When the reaction Rh(CH2CHCHCH2)Cp(g) + 47/6 O3(g) → Rh(s) + 9 CO2(g) + 11/2 H2O(g) is calculated with RPBE//rev-vdW-DF2 (remark: this method missed its lab check, putting depositions too far uphill), the electronic reaction energy is -60.68 eV, the reaction free energy with each gas at 1 bar (200 °C) is -63.99 eV, the reaction free energy with each gas at 1 bar (300 °C) is -64.77 eV and the reaction free energy with each gas at 1 bar (400 °C) is -65.53 eV.
We ran rev-vdW-DF2 on the reaction Cu(P(CH3)3)(acac)(g) + 7/2 O3(g) → Cu(s) + CH3C(O)CHCO(g) + P(CH3)3(g) + CO2(g) + 7/2 O2(g) + 3/2 H2O(g) (acac: acetylacetonate) (remark: this method missed its lab check, putting depositions too far uphill) and found that its electronic reaction energy is -10.44 eV, its reaction free energy with each gas at 1 bar (200 °C) is -13.02 eV, its reaction free energy with each gas at 1 bar (300 °C) is -13.54 eV and its reaction free energy with each gas at 1 bar (400 °C) is -14.05 eV.
When the reaction NiCp2(g) + 43/4 O2(g) → Ni(s) + 10 CO2(g) + 7/2 H2(g) + 3/2 H2O(g) is calculated with RPBE//rev-vdW-DF2 (remark: this method missed its lab check, putting depositions too far uphill), the electronic reaction energy is -44.52 eV, the reaction free energy with each gas at 1 bar (200 °C) is -46.30 eV, the reaction free energy with each gas at 1 bar (300 °C) is -46.61 eV and the reaction free energy with each gas at 1 bar (400 °C) is -46.95 eV.
When the reaction Pt(CH3)2(CO)2(g) + 5/3 O3(g) → Pt(s) + 2/3 CO2(g) + 2 CO(g) + 5/3 O2(g) + 4/3 CH4(g) + 1/3 H2O(g) is calculated with r²SCAN+rVV10//rev-vdW-DF2 (remark: this method missed its lab check, putting depositions too far uphill), the electronic reaction energy is -6.46 eV, the reaction free energy with each gas at 1 bar (200 °C) is -8.56 eV, the reaction free energy with each gas at 1 bar (300 °C) is -8.98 eV and the reaction free energy with each gas at 1 bar (400 °C) is -9.39 eV.